Simulation summary

Q: What does LAK give for the (001) surface of YInN2 in I41/amd (11.6 Å film)?
A: The electron affinity is 3.39 eV.

Experimentally, ZrO2 (phase not stated) has an electron affinity of 2.07 eV.
Task: estimate the DFT (PBEsol) result for the (001) surface of rutile-type ZrO2 in P42/mnm (8.1 Å film).
Answer: electron affinity 2.15 eV

Task: estimate the HSE06@PBE result for a (001)-oriented surface of rock-salt caesium chloride (3.4 Å thick).
Answer: electron affinity 1.05 eV

Task: estimate the DFT (PBE) result for the (001) surface of rock-salt ScN in Fm-3m (6.7 Å film).
Answer: electron affinity 3.32 eV